Simulation summary

## alpha-Al2O3 (R-3c), Mg on Al's site next to Si on Al's site, charge +1, spin 1/2, about C1 symmetry, nucleus: Si with 6 O at 1.76 to 1.89 Å, part of the defect, 5.56 Å from the atom with the most spin
DFT-HSE06 results
remark: the isotropic part lacks core polarization
²⁹Si isotropic hyperfine coupling constant: 0.04 MHz
anisotropic part b of the silicon-29 hyperfine interaction (where A∥ = a + 2b): -0.08 MHz

## homogeneous gas-phase protolytic reaction between MoH(O)2I and H2 producing MoH2(O)2 and HI
CCSD(T)//ωB97X-D3(BJ) results
remark: the same calculation in ωB97M-V missed its lab check on transition metals' reaction enthalpies
ΔH_r(T = 298 K): 145.5 kJ mol⁻¹

## layered hexagonal (held flat) GaN with Li on 8.33% of the cation sites and Ti on 16.7% of the cation sites, stress-free, one quasi-random Ga36Ti8Li4N48 cell
DFT-r2SCAN results
remark: not checked against measurements
energy relative to the wurtzite phase: 294.9 meV per formula unit

## SiMe4 adsorbed on bare Al(111), non-dissociative adsorption, θ = 0.91 nm⁻²
r2SCAN+rVV10 results
shortest adsorbate-surface H(ads)···Al(surf) contact (non-bonded): 3.23 Å

## aqueous conversion of [Cr(SO4)(OH)(H2O)4] (octahedral, quartet, ligand bound by 1 sulfuryl O) to [Cr(SO4)(OH)(H2O)3] (octahedral, quartet, ligand bound by 2 sulfuryl O), balanced by liquid water; ligand, in any protonation state: sulfate
LC-ωPBE-D3(BJ)/SMD//B3LYP-D4 with no outer waters results
remark: not checked against measurements
ΔG°(25 °C): 13.6 kJ mol⁻¹

## VN (#187), Ag diffusion via vacancies, replacing vanadium, with a vanadium-site vacancy as its partner
optB86b-vdW on r2SCAN geometries results
remark: not checked against measurements; a structure wasn't relaxed in its final electronic state
solute–vacancy binding energy (positive = attractive): 0.41 eV

## zircon-type HfSiO4, Fe dopant on a Hf site, ground-state configuration in each charge state
DFT-r2SCAN results
remark: not checked against measurements
(-/2-) double acceptor level above the valence band: 3.61 eV
∂(ε(-1/-2) − E_VBM)/∂P: 40 meV/GPa
pressure coefficient of the energy separation from the (-1/-2) level up to the CBM: -16 meV/GPa

## α-cristobalite SiO2(101) with 4.9 single silanols per nm², reaction O-SnMe(NMe2)2* + NH3 → O-SnMe(NH2)(NMe2)* + HNMe2 (co-reactant's ligand exchange; following O-H* + SnMe(NMe2)3 → O-SnMe(NMe2)2* + HNMe2; the grafted Sn is bonded to one O of the surface), 1.63 nm² cell
r2SCAN+rVV10 results
ZPE(TS) − ZPE(adsorbed reactants): -0.04 eV
zero-point correction to E_TS − E(separated reactants): 0.06 eV
ZPE correction to the pre-reaction adsorption energy: 0.10 eV
zero-point energy correction to the reaction energy (separated reactants to separated products): 0.11 eV

## c-In2O3, Te dopant on an O site, overall spin moment 0 μB when the defect charge is +2, 1 μB when it is +1
HISS results
remark: one charge is never the lowest (negative U); from an extrapolated curve; such values missed their lab check
Franck–Condon relaxation energy in charge state +1 after a vertical transition from charge state +2: 1.18 eV
electron–phonon coupling strength (Huang–Rhys factor) in charge state +1, from the geometry of charge state +2: 42

## reaction Rh(CH2CHCHCH2)(Cp)* + O* → Rh(cyclo[CCHCHCHCH])(CH2CHCHCH2)* + OH* on Rh(211)
harmonic transition-state theory on optB88-vdW//rev-vdW-DF2 results
remark: the same calculation in rev-vdW-DF2 missed its lab check on barriers; an adsorbate's ring lies on the surface, and has nearly left its metal; DFT didn't follow the whole path
300 °C reverse rate constant per site at unit coverages, log10(k/s⁻¹): -9.3

## monoclinic ZrO2 (#14), vanadium dopant on a Zr site, overall spin moment 1 μB when the defect charge is 0, 2 μB when it is -1
DD-r2SCAN + one-dimensional multiphonon theory with HSE06 coupling results
remark: the carrier changes its orbital on the way; from an extrapolated curve; such values missed their lab check badly, and real capture can be far faster
electron-capture cross section of the 0 charge state at 300 K, direct multiphonon process: 4.4e-21 cm²

## wurtzite-phase AlN in which 25% of the cations are replaced by magnesium and 25% by hafnium, with the substituents filling entire cation columns along the polar axis, Al24Mg12Hf12N48 supercell, zero stress
DFT-HSE06 results
ε_⊥^S (static, E ⊥ c): 8.90
static dielectric constant parallel to c at constant strain, ε_∥^S: 16.49